DFT-HSE06 run on AgAu2Cu5 in Cmmm finished: calculated band gap = 0.00 eV